Simulation summary

Q: What does LAK on r²SCAN geometries give for Ge (Fd-3m) with Se on 3.12% of the Ge sites (1.4×10²¹ cm⁻³) (periodic array of neutral dopants, at the undoped r2SCAN lattice, no spin-orbit coupling, conduction band edge taken at L) (remark: not checked against measurements; its carriers are neither clearly free nor bound)?
A: The calculated mean energy of the in-gap impurity band above the valence band maximum is 0.85 eV, the calculated energy of the in-gap impurity band bottom with respect to the valence band edge is 0.14 eV, the calculated upper edge of the in-gap impurity band relative to the VBM is 1.09 eV, the occupancy of the in-gap impurity band is 95 %, the proportion of the impurity-induced gap states residing on selenium is 12 % and the fraction of the in-gap impurity band localized on the nearest neighbors of Se is 42 %.

Task: estimate the TASK on r²SCAN geometries result for bulk AlN (P63mc) in which antimony occupies 2.78% of the nitrogen positions (impurity density 1.3×10²¹ cm⁻³) (neutral dopants on a regular lattice, r2SCAN cell of the dopant-free crystal, SOC off) (remark: not checked against measurements).
Answer: calculated mean energy of the in-gap impurity band above the valence band maximum 1.84 eV, calculated energy of the in-gap impurity band bottom with respect to the valence band edge 1.57 eV, calculated upper edge of the in-gap impurity band relative to the VBM 2.21 eV, occupancy of the in-gap impurity band 100 %, proportion of the impurity-induced gap states residing on antimony 51 % and fraction of the in-gap impurity band localized on the nearest neighbors of Sb 12 %